The reaction In* + 3 H(Me2amd)(g) → In vacancy holding 3 H + In(Me2amd)3(g) (Me2amd = N,N'-dimethylacetamidinate) at a top In atom (originally bonded to 5 O) on bare bixbyite In2O3(111) (1.78 nm² cell) was studied in rev-vdW-DF2//r²SCAN+rVV10 (remark: r2SCAN+rVV10 missed its lab check on which materials etch), where its overall reaction energy per atom removed equals 0.02 eV.

gaseous SiMe2⁻ (doublet, anion of: dimethylsilicon) was studied in ωB97X-D3(BJ), where its zero-point energy equals 1.930 eV.

Within transition-state theory on PBE0-D3(BJ) with Lindemann falloff, the gas-phase reaction CH3CH2CH2N(CH3)CH3 → HN(CH3)2 + CH3CHCH2 (remark: the same calculation in ωB97M-V missed its lab check on main-group rates) is found to have a log10 of the rate constant in s⁻¹ (300 °C, in 100 Pa of N2) of -11.6.

An ordered monolayer of the carboxylic acid C3H6O2 (R-COOH → RCOO* + H*, R = ethyl, H* on a surface anion) on bare α-Al2O3(0001) (5.11 molecules per nm², 1 per cell) was studied in rev-vdW-DF2 (remark: not checked against measurements), where its reaction energy per molecule (from the uncoated surface and the gas, negative if favourable) equals -2.30 eV and its reaction energy per area (from the uncoated surface and the gas, negative if favourable) equals -11.8 eV/nm².

The reaction SiCl4(g) → SiCl3* + Cl* (dissociative adsorption) at the two atoms of one dimer (bare Ge and bare Ge) on otherwise hydrogen-covered silicon (001)-(2×1) surface (cell cross-section 2.36 nm² parallel to the surface) was studied in HSE06-D3(BJ)//r²SCAN+rVV10 (remark: not checked against measurements), where its adsorption energy before reaction (negative if bound) equals -0.59 eV and its reaction energy (from the separated reactants to the product) equals -2.08 eV.

Aniline adsorbed on bare noncrystalline HfO2 (cell footprint 1.19 nm²) was studied in r²SCAN+rVV10 (remark: one patch of a glass that a learned potential made), where its shortest distance from the molecule's N to the surface's Hf equals 2.35 Å, its shortest distance from the molecule's H to the surface's O equals 2.26 Å, its elongation of the molecule's most stretched N-C bond on adsorption equals 4 % and its net Bader charge of the adsorbed molecule equals 0.09 e.

Within r²SCAN+rVV10//rev-vdW-DF2, the conversion of adsorbed MoO(NH2) to adsorbed Mo(NH)(OH) on Mo/N-terminated β-Mo2N(001) (remark: this method puts whole depositions too far uphill) is found to have a reaction energy (each species adsorbed separately) of 0.63 eV.

The reaction N-H* + RuO4 → N-RuO3(OH)* on amorphous Si2N2O surface terminated with 1.7 NH2, 3.4 OH and 3.4 NH groups per nm² (surface cell area 1.18 nm², p = 10 Pa) was studied in transition-state theory on optB88-vdW//r²SCAN+rVV10 (remark: r2SCAN+rVV10 missed its lab check on sticking probabilities; an electron probably moves on adsorption; its edge-sharing tetrahedra may be unusually reactive; one patch of a glass that a learned potential made; the slab has a lower form; with estimated vibrations), where its log10 of the rate constant of the reaction from the adsorbed state in s⁻¹ (250 °C) equals 0.1.

atomic F adsorbed on Ge(110), with one H on each top Ge atom (0.74/nm² coverage) was studied in r²SCAN+rVV10 (remark: at best metastable, as a reacted form is lower in r2SCAN+rVV10; a bond of the surface opens), where its deformation energy of the surface equals 1.75 eV, its interaction energy of the deformed adsorbate and surface equals -4.58 eV, its nonlocal dispersion term of the adsorption energy equals -0.01 eV, its zero-point energy change on adsorption equals 0.05 eV and its highest harmonic wavenumber of the adsorbate equals 631 cm-1.

interstitial oxygen in amorphous indium gallium zinc oxide (In:Ga:Zn = 1:1:2) (at a site where it rests at charge 0 as a peroxide ion, with O bonded to Ga at 2.14 Å, Zn at 2.16 Å, In at 2.22 Å, and O bonded to Ga at 1.91 Å, Zn at 2.10 Å, Zn at 2.11 Å) was studied in HISS (remark: a learned potential made the glass; not checked against measurements, and a related check on crystals missed; a single hole may be bound too weakly; one site in one model), where its effective correlation energy U equals -0.95 eV.

the N_O defect in a-In-Ga-O (In/Ga = 1/1) (O site originally coordinated by Ga (2.02 Å) and three In (2.09, 2.17 and 2.33 Å)) was studied in DD-PBE0 (remark: a learned potential made the glass; not checked against measurements, and a related check on crystals missed; a single hole may be bound too weakly; one site in one model), where its effective correlation energy U equals -0.51 eV.

An In atom (neighbours O at 2.15, 2.18, 2.19, 2.23, 2.23 and 2.32 Å; nearest metal Zn at 3.15 Å; 3.06 Å from the defect) at interstitial H (charge 0; as H on metal; nearest metals Zn at 2.0 Å, In at 2.2 Å, Zn at 2.6 Å, In at 2.8 Å and In at 3.1 Å) in non-crystalline In–Ga–Zn oxide with [In]:[Ga]:[Zn] = 4:1:1 was studied in r2SCAN (remark: a learned potential made the glass; the structure isn't a minimum in HSE06; this method's Ga and In couplings were 30 to 70% too small in two measured radicals; the isotropic part lacks core polarization; this form is never the stable one in HSE06), where its isotropic ¹¹⁵In hyperfine coupling equals -29.0 MHz, its principal ¹¹⁵In hyperfine value (smallest in size) equals -28.1 MHz, its principal ¹¹⁵In hyperfine value (middle in size) equals -29.2 MHz and its principal ¹¹⁵In hyperfine value (largest in size) equals -29.7 MHz.

The arsenic vacancy (V_{As}) in cubic GaAs (spin magnetic moments of 1 and 0 μB in charge states 0 and -1, respectively) was studied in DD-r²SCAN (remark: one charge is never the lowest (negative U)), where its transition level above valence band (0/-1) equals 0.72 eV and its transition level below conduction band (0/-1) equals 0.63 eV.

The reaction Ru(chd)(CO)2* + H2 → Ru(chd)(CO)(H2)* + CO (with the co-reactant's H-H bond parted) on amorphous Si3N4 with 4.3 NH2 and 4.3 NH per nm², carrying the product of Ru(chd)(CO)3 → Ru(chd)(CO)2* + CO (surface cell area 1.16 nm², p = 10 Pa) was studied in transition-state theory on optB88-vdW//r²SCAN+rVV10 (remark: not checked against measurements; a lower path may exist; its edge-sharing tetrahedra may be unusually reactive; one patch of a glass that a learned potential made; the slab has a lower form; with estimated vibrations), where its log10 of the rate constant of the reaction from the adsorbed state in s⁻¹ (250 °C) equals -4.6.

F on O's site next to Ge on Si's site in α-quartz SiO2 (P3221) (charge 0, spin 1/2, about C1 symmetry, nucleus: F with 1 Si at 1.58 Å, part of the defect, 2.93 Å from the atom with the most spin) was studied in HSE06 (remark: in a test radical the isotropic part was over 25% off the all-electron value), where its principal ¹⁹F hyperfine value (smallest in size) equals 3.92 MHz, its principal ¹⁹F hyperfine value (middle in size) equals 4.03 MHz, its principal ¹⁹F hyperfine value (largest in size) equals 8.29 MHz and its core-polarization part of the isotropic ¹⁹F hyperfine coupling equals 0.06 MHz.

Within HSE06, interstitial Cl in ceria (CeO2) (Fm-3m) is found to have a distance from the Cl atom to its nearest neighbour, O (charge +5) of 1.65 Å, a distance from the Cl atom to its nearest neighbour, O (charge +3) of 1.57 Å, a distance from the Cl atom to its nearest neighbour, O (charge +1) of 1.67 Å and a distance from the Cl atom to its nearest neighbour, O (charge -1) of 2.56 Å.